DFT results

reaction Ru(chd)* → Ru(cyclo[CH2CHCHCHCHCH])* + H* on Ru(10-11), chd: 1,3-cyclohexadiene by rev-vdW-DF2 (remark: the barrier may be too low, as DFT didn't follow the whole path) -> carbon-hydrogen distance in the activated complex (bond being broken) 1.48 Å, TS imaginary mode frequency with a frozen slab (absolute value) 760 1/cm, net QTAIM charge on the adsorbate in the transition state 0.18 e, ZPE difference between transition state and initial state -0.08 eV
reaction Mo(C6H6)* → Mo(cyclo[CCHCHCHCHCH])* + H* on Mo(321) by rev-vdW-DF2 (remark: the barrier may be far too high, as the path may not begin at the reactant's lowest pose) -> carbon-hydrogen distance in the activated complex (bond being broken) 1.56 Å, TS imaginary mode frequency with a frozen slab (absolute value) 1044 1/cm, net QTAIM charge on the adsorbate in the transition state -0.42 e, ZPE difference between transition state and initial state -0.07 eV
the reaction cyclo[CH2CHCHCHCH2CHCHCH]* + O* → cyclo[CCHCH2CHCHCHCH2CH]* + OH* on Rh(111) by rev-vdW-DF2 -> carbon-hydrogen distance in the activated complex (bond being broken) 1.48 Å, d(H–O) at the transition state for the incipient bond 1.25 Å, TS imaginary mode frequency with a frozen slab (absolute value) 1609 1/cm, net QTAIM charge on the adsorbate in the transition state -0.89 e, ZPE difference between transition state and initial state -0.16 eV
reaction Ir(MeCp)(chd)* → Ir(cyclo[C(CH2)CHCHCHCH])(chd)* + H* on Ir(111) precovered with 5.6 NH per nm², 1.61 nm² cell, chd: 1,3-cyclohexadiene by rev-vdW-DF2 (remark: the layer has a lower arrangement that the search missed; the barrier may be too high, as the path starts above the reactants' lowest state; the search may have missed a lower arrangement of the layer) -> carbon-hydrogen distance in the activated complex (bond being broken) 1.44 Å, TS imaginary mode frequency with a frozen slab (absolute value) 871 1/cm, net QTAIM charge on the adsorbate in the transition state -0.01 e, ZPE difference between transition state and initial state -0.15 eV